Simulation summary

r2SCAN0 gives jarandolite CaB3O4(OH)3 a theoretical band gap of 8.85 eV.

PBEsol gives Ti3Mn2FeN [Fd-3m] a density of 6.53 g/cm³, an energy above competing phases of 53 meV/atom and a states at Fermi level of 0.59 per eV per atom.

r2SCANh predicts that Cs2KCr3H12 [Pmna] (remark: the magnetic order is undecided) has a largest atomic moment of 2.20 μB, a magnetisation of 0.14 T and a lead of parallel spins over the best other order of -72 meV per magnetic atom.

r2SCAN predicts that TlCo2S2 [I4/mmm] (no spin) has a formation energy of -0.28 eV per atom.

r2SCAN gives Hf3Co4Al [P4/mmm] a density of 11.18 g/cm³, an energy above competing phases of 44 meV/atom, a cohesive energy of 5.64 eV/atom and a states at Fermi level of 0.33 per eV per atom.

HSE06 gives LiSr3OsO6 [R-3c] a theoretical least direct gap of 2.76 eV.

r2SCAN predicts that CsFeO2 [P2_1] has a volume of 20.1 Å³ per atom.

r2SCAN predicts that BaY2MnHPO2F2 [R3m] has a volume of 16.0 Å³ per atom.

r2SCAN gives Zr3MoN6 [P2_1] a density of 5.97 g/cm³, an energy above competing phases of 70 meV/atom and a cohesive energy of 6.47 eV/atom.

r2SCAN+DMFT at 600 K gives BaCrNb4O8 [P4/m] (double counting: following, bands: r2scan, kelvin: 600) a magnetic ions' share of the states at the poorer edge of the gap by DMFT, taken as 0 if there is no gap or a wide band sets it of 0.00 %.

PBEsol gives Co2Ni6Cu2H5 [P-3m1] (remark: the magnetic order is undecided) a largest atomic moment of 1.70 μB, a magnetisation of 0.00 T, a size of the spin polarisation at Fermi level of 0.00 % and a lead of parallel spins over the best other order of -3 meV per magnetic atom.

r2SCAN+rVV10 gives BiSnF5 [C2] a formation energy of -2.54 eV per atom.

r2SCAN predicts that Cu2IrO5 [P-1] has a volume of 10.5 Å³ per atom.

r2SCAN predicts that VO(AsO4) [Cc] has an electronic permittivity by r2SCAN of 3.50.

r2SCAN gives Ba2SrNb2As4 [Pmn21] a volume of 28.8 Å³ per atom.

r2SCAN+rVV10 gives Ir3BSb [P1] a formation energy of -0.14 eV per atom.

r2SCAN+rVV10 gives Cu4OI2 [Cm] a net magnetic moment of 0.00 μB per atom.

r2SCAN predicts that PtTi4N3 [P63/mmc] has a net magnetic moment of 0.00 μB per atom.

r2SCAN gives Fe3Co3Rh2 [R-3m] a density of 9.20 g/cm³, an energy above competing phases of 84 meV/atom, a cohesive energy of 4.97 eV/atom and a states at Fermi level of 0.73 per eV per atom.

r2SCAN gives InGaO2 [P2_1/m] a volume of 14.0 Å³ per atom.

r2SCAN+rVV10 predicts that Bi2ZrO5 [P1] has a density of 7.94 g/cm³, an energy above competing phases of 72 meV/atom and a cohesive energy of 5.36 eV/atom.

r2SCAN+U+rVV10 gives FeMoCl6(21-30) surface [P-62m] a surface energy of 0.12 J/m².

r2SCAN predicts that Ba3Sn3Bi4 [P2/m] has a net magnetic moment of 0.00 μB per atom.

r2SCAN gives GaRuO3 [P2/c] a net magnetic moment of 0.00 μB per atom.

r2SCAN+DMFT at 600 K with a fixed double counting, paramagnetic gives V8B [Cmcm] (double counting: fixed, bands: r2scan, kelvin: 600) a paramagnet's gap by DMFT of 0.0 eV, a mass enhancement by DMFT of 1.29, an electronic heat capacity coefficient γ by DMFT, per formula unit of 38.3 mJ/(mol K²), a paramagnet's largest lasting local moment along one axis by DMFT of 0.30 μB and a largest instantaneous local moment along one axis by DMFT of 1.90 μB.

a search for hops corrected in HSE06 (with a learned potential, which alone relaxed some or all structures) gives Na3BO3 [P21/c] (ion: Na, by: vacancy, directions: 1) a migration barrier for Na by vacancies along the easiest path, by HSE06 of 0.60 eV.

r2SCANh gives NaGaH4 [Cmcm] a theoretical least direct gap of 6.25 eV, a density of 2.06 g/cm³ and an energy above competing phases of -18 meV/atom.

r2SCAN predicts that SmMn2Si2 [I4/mmm] (remark: 4f moments left out) has a largest atomic moment of 3.35 μB, a magnetisation of 0.00 T, a size of the spin polarisation at Fermi level of 0.00 % and a lead of parallel spins over the best other order of -69 meV per magnetic atom.

r2SCAN+rVV10 gives InHfSbS5 [Pnma] a formation energy of -0.96 eV per atom.

r2SCAN gives VTlH [P21/m] a formation energy of 0.23 eV per atom.

r2SCANh predicts that MnO2 [I4/m] has a theoretical least direct gap of 2.77 eV, a density of 4.35 g/cm³ and an energy above competing phases of 15 meV/atom. Experimentally, MnO2 (I4/m) has a density of 4.21 g/cm³ (α). Experimentally, MnO2 (pyrolusite, P42/mnm) has a band gap of 0.25 eV.

r2SCAN+rVV10 predicts that W3RhP2 [R-3m] has a volume of 15.0 Å³ per atom.